Simulation summary

| compound | symmetry | system | theory | remark | result |
|---|---|---|---|---|---|
| reaction Rh(CH3C(O)CHC(CH2)O)* → Rh* + CH3C(O)CHC(CH2)O* on Si-terminated MnP-type RhSi(011) (axes b < a < c) | - | - | r2SCAN+rVV10//rev-vdW-DF2 | this method puts whole depositions too far uphill | ΔE$_{rxn}$ (species adsorbed separately) 0.06 eV |
| IrSn4 | I41/acd | r2SCAN structure | LAK + Boltzmann transport with a constant mean free path | not checked against measurements | three-axis average of the transverse orbital MR at a field-mean free path product of 100 T nm 5.1 %; three-axis average of the transverse orbital MR at a field-mean free path product of 1000 T nm 84 %; orbital Δρ$_{∥}$/ρ$_{0}$ averaged over three axes at Bℓ = 100 T·nm 2.1 %; orbital Δρ$_{∥}$/ρ$_{0}$ averaged over three axes at Bℓ = 1000 T·nm 24 % |
| Σ7 (321)[-111] symmetric tilt grain boundary in fcc Ag | - | - | DFT-PBEsol | not checked against measurements | W$_{sep}$ (work of separation) 1.77 J/m2 |
| Ir/Ir(111), single adatom at an A-type step with alternating Ir and Bi edge atoms | - | - | r2SCAN+rVV10 | this method missed its lab check on metal adatoms; the adatom is metastable, as it's lower once it enters or rearranges the surface; the added element's arrangement is assumed | step-foot adsorption energy, E$_{ads}$ = E(slab+atom) − E(slab) − E(atom) -6.572 eV |
| a single Pt adatom at an A step (with a square microfacet) of Pt(111) | - | - | transition-state theory on PBEsol | the same calculation in r2SCAN+rVV10 missed its lab check on barriers | hopping rate per path along the step edge, at its foot, at 25 °C 0.0016 s⁻¹; hopping rate per path along the step edge, at its foot, at 100 °C 1.9 s⁻¹; hopping rate per path along the step edge, at its foot, at 250 °C 6300 s⁻¹; hopping rate per path along the step edge, at its foot, at 400 °C 560000 s⁻¹ |
| reaction Rh(EtCp)(CO)2* → Rh(EtCp)(CO)* + CO* on Rh(111) | - | - | rev-vdW-DF2 | this method missed its lab check; it probably has a faster way to split | activation energy from the adsorbed reactant 0.04 eV; TS energy vs. gas-phase reactant -3.33 eV |
| tetragonal P42/nmc phase of ZrO$_{2}$ with Si on 3.12% of the cation sublattice and charge-uncompensated vacancies on 1.56% of the O sublattice | - | zero stress, one Zr$_{31}$SiO$_{63}$ special quasirandom structure (SQS) | r2SCAN+rVV10 | - | mean q$_{B}$(Si) 3.30 e; mean q$_{B}$(Zr) 2.66 e; mean q$_{B}$(O) -1.36 e |
| amorphous In-Ga-Zn-O (In:Ga:Zn = 4:1:1) | - | O atom (bonded to 4 In at 2.14 to 2.34 Å), pristine, quenched model 4 | r2SCAN with semicore states | such values missed their lab check; a learned potential made the glass | nuclear quadrupole coupling constant C_Q of ¹⁷O -2.49 MHz |
| RuAl | Pm-3m | free-standing 0.63 nm thick (110) film, 3 atomic layers, with 7.9 H atoms/nm² adsorbed in an ordered layer on the top face, 300 K, current along [001] | RPBE on rescaled r2SCAN geometries | not checked against measurements; functionals differ widely on its moments | ballistic Landauer conductance per width 8.73 G₀/nm; ballistic electrical conductance divided by cross-section area 1.06 ×10¹⁵ S/m²; bulk-normalized ballistic conductance per area 0.851; conductivity ratio σ/σ$_{bulk}$ assuming equal, constant relaxation times 0.599; ballistic conductance normalized to the clean-film value in the same crystallographic direction 1.05 |
| isolated Hf atom on a suspended pristine 1T-TiS$_{2}$ monolayer | - | - | r2SCAN+rVV10 | this method missed its lab check; a lower state that displaces an atom of the sheet isn't counted | depth of the deepest binding site below the free-atom energy (positive if bound) 6.90 eV; relative energy of the deepest site (zero: Hf atom in its bulk) -0.21 eV |
| adsorbed MoO$_{2}$Cl$_{2}$ on Mo(110) with preadsorbed Cl at 8.0 atoms/nm² | - | cell cross-section 1.12 nm^2 | rev-vdW-DF2 | the layer rearranges into a higher form than its reference, and a lower one may exist | net QTAIM charge on the adsorbate -2.11 e; adsorption-induced work function shift Δφ 0.59 eV; highest harmonic wavenumber of the adsorbate 564 1/cm |
| HCl on α-cristobalite SiO$_{2}$ (101) with 4.9 OCH$_{3}$ per square nanometre | - | molecular adsorption, coverage 0.61 nm⁻² | rev-vdW-DF2//r2SCAN+rVV10 | not checked against measurements | energy of adsorption, negative when adsorption is favorable -0.34 eV |
| HfO$_{2}$ glass | - | one He atom | transition-state theory on r2SCAN+rVV10 | not checked against measurements; a learned potential made the glass; uncertain by an order of magnitude or more; a real film may be far more permeable; in some cells the top is approximate, as no saddle converged | base-10 logarithm of the dilute-gas permeability P in mol/(m s Pa) at 25 °C, median across 5 cells -47.5; base-10 logarithm of the dilute-gas permeability P in mol/(m s Pa) at 200 °C, median across 5 cells -34.9; base-10 logarithm of the dilute-gas permeability P in mol/(m s Pa) at 400 °C, median across 5 cells -28.6 |
| aluminium nitride | P6$_{3}$mc | I$_{2}$ stacking fault on (0001), compressed by 3% perpendicular to the plane, with the work term for that constant stress included | DFT (r2SCAN) | - | normal displacement across the fault (positive for expansion) 0.117 Å; change in electron potential energy across the fault in the direction of the cation face -0.811 eV |
| aqueous conversion of [Co(C4H4O5)(H2O)3] (octahedral, quartet, ligand bound by 1 alcohol OH and 2 carboxyl O, protonated at coordinated alcohol O) to [Co(C4H4O5)(H2O)5] (octahedral, quartet, ligand bound by 1 carboxyl O, protonated at alcohol O) | - | balanced by liquid water; ligand, in any protonation state: L-malate | r2SCAN-D4/SMD//B3LYP-D4 with no outer waters | not checked against measurements | standard-state Gibbs free energy change (25 °C) 4.6 kJ mol⁻¹ |
| pseudomorphic Ni overlayer on fcc Co(111) | - | - | rev-vdW-DF2 | the same calculation in r2SCAN+rVV10 missed its lab check on wetting; the program warned about an electronic state | binding energy per atom of the first monolayer relative to free atoms (positive = bound) 4.99 eV |
| post-reaction complex of the ligand exchange In(CH₃)₃ + AlCl₃ → In(CH₃)₂Cl + Al(CH₃)Cl₂ in the gas phase | - | total electron spin 0 | ωB97X-D3(BJ) | - | Al–C separation for the bond created by the reaction 1.93 Å; MBO of the Al–C bond that forms in the reaction 1.13 |
| trimethylaluminium on clean Cu(110) | - | molecular adsorption, coverage 0.93 nm⁻² | rev-vdW-DF2 | - | shortest adsorbate–surface Al–Cu distance 2.48 Å |
| polar orthorhombic (Pca21) ZrO2 with La on 6.25% of the cation sites and compensating vacancies on 1.56% of the O sites | - | (001) film at -1% biaxial strain, one quasi-random Zr30La2O63 cell, single domain, axis 1 the long one and 3 along the polarization as counted from fluorite | DFT (r2SCAN) | not checked against measurements | C$_{44}$ 82 GPa; C$_{55}$ 77 GPa; C$_{66}$ 112 GPa |
| aqueous-phase Si–N bond cleavage by H2O in the silicon nitride model cluster SiF$_{3}$-N(SiH$_{3}$)$_{2}$ | - | neat H₂O, 3 added explicit H₂O, associative route other than the lowest-lying one located | ωB97M-V/C-PCM//B3LYP-D4 | this method missed its lab check; ωB97M-V's Si-N barriers are far below those from measured etch rates | Δ‡G at 25 °C (greatest increase from the reactants or any preceding local minimum) 42.5 kJ mol⁻¹ |
| Sr single atom + V_S(top) + V_S(bottom), same column, in free-standing 1H-MoS$_{2}$ monolayer | - | adatom at its adsorption site, supercell with 79 sheet atoms | HSE06+rVV10 on r2SCAN+rVV10 geometries | - | highest occupied level relative to vacuum on the atom side -4.81 eV; E$_{LUMO}$ − E$_{vac}$ (atom side) -3.58 eV |
| RuO(CH$_{2}$CHCHCH$_{2}$)(ads) on Ru(10-15) | - | - | r2SCAN+rVV10//rev-vdW-DF2 | the same calculation in rev-vdW-DF2 missed its lab check; a bond is so stretched that an adsorbate may be little more than its pieces | energy of formation from Ru(s), CH$_{4}$(g), H$_{2}$O(g) and H$_{2}$(g) 2.00 eV |
| tetragonal zirconium oxide | - | Zr-site Ag (AgZr), under the most favourable growth conditions for the dopant, Δμ_Ag = 0 eV and Δμ_Zr = -8.96 eV relative to the elemental phases | r2SCAN with HSE06 band edges | not checked against measurements | formation energy E$_{f}$ of the defect with charge +1 for a Fermi level at the top of the valence band 2.85 eV; formation energy E$_{f}$ of the defect with charge 0 for a Fermi level at the top of the valence band 4.29 eV; formation energy E$_{f}$ of the defect with charge -1 for a Fermi level at the top of the valence band 5.85 eV; formation energy E$_{f}$ of the defect with charge -2 for a Fermi level at the top of the valence band 7.85 eV; formation energy E$_{f}$ of the defect with charge -3 for a Fermi level at the top of the valence band 10.49 eV; formation energy for E$_{F}$ in the middle of the band gap 1.93 eV |
| gas-phase reaction InMe2(OiPr) → InHMe2 + Me2CO | - | - | PBE0-D3(BJ) | not checked against measurements | H$_{TS}$ − H$_{reactants}$ at 298 K, single step 94.2 kJ mol⁻¹; ΔS‡ (298 K, 1 bar), one step -12 J/(mol K) |